Calculated properties

| formula | case | theory | remark | result |
|---|---|---|---|---|
| the gas-phase ligand exchange HfCl4 + Al(N(CH3)2)3 → Hf(N(CH3)2)Cl3 + Al(N(CH3)2)2Cl | - | ωB97M-V//ωB97X-D3(BJ) | not checked against measurements | reaction enthalpy ΔHr (298 K) -18.3 kJ/mol; ΔGr at 1 bar and 100 °C -31.2 kJ/mol; ΔGr at 1 bar and 200 °C -34.4 kJ/mol; ΔGr at 1 bar and 300 °C -37.5 kJ/mol; ΔGr at 1 bar and 400 °C -40.6 kJ/mol |
| the gas-phase dissociative ionization e⁻ + C5Me5H → C5Me5⁺ + H + 2 e⁻ | parent molecule: pentamethylcyclopentadiene | PBE0-D3(BJ)//ωB97X-D3(BJ) | - | thermochemical threshold at 0 K 9.82 eV |